DFT-r2SCAN gives V$_4$AlC$_3$ MAX phase (P6$_3$/mmc) a volumetric mass density of 5.33 g cm⁻³, an energy above the lowest-energy combination of other phases of 13 meV atom⁻¹, a cohesive energy of 6.25 eV atom⁻¹ and a DOS at the Fermi level of 0.39 per eV per atom. In experiments on V4AlC3 (P63/mmc), the density is 5.16 g/cm³ (theoretical density from lattice parameters).
r²SCAN+rVV10 gives GdTe$_3$ (Cmcm) a degree of elongation of the equilibrium particle shape of 1.05, a Wulff shape flatness of 2.87, a percentage of total facet area from the dominant form in the equilibrium morphology of 54 %, a surface energy weighted by Wulff facet area fractions of 0.36 J/m², a 5 nm particle formation energy of -0.986 eV atom⁻¹ and a Wulff crystal sphericity of 0.77.
DFT-r2SCAN gives Th$_3$Sn$_2$N$_2$ (C2/m) a mean atomic volume of 25 Å³/atom.
DFT-r2SCAN gives the (031) surface plane of HfTaRe (Imma) a vacuum work function of 3.6 eV.
r²SCAN+rVV10 gives the (100) surface plane of Ca$_3$Al$_3$N$_5$ (P$\bar{1}$) an E$_{surf}$ of 1.5 J/m².
DFT-r2SCAN gives magnetoplumbite-type SrCo$_{12}$O$_{19}$ a volumetric mass density of 6.13 g cm⁻³, an energy above the lowest-energy combination of other phases of 3 meV atom⁻¹ and a cohesive energy of 4.97 eV atom⁻¹.
DFT-r2SCAN gives Hf$_3$C$_2$O (C2/m) a mean atomic volume of 12 Å³/atom.
DFT-r2SCAN gives Cu$_2$MgSiSeS$_3$ (Pmn2$_1$) a DOS effective mass of electrons m$_{de}$ of 0.26 m₀, a density of states effective mass of holes m$_{dh}$ of 2.04 m₀, a smallest splitting between the lowest and next conduction bands near the conduction band minimum of 0.43 eV, an electron effective mass in the lightest direction of 0.25 m₀, an electron effective mass in the heaviest direction of 0.32 m₀ and a splitting between the spin-up and spin-down conduction band minima of 0.00 eV.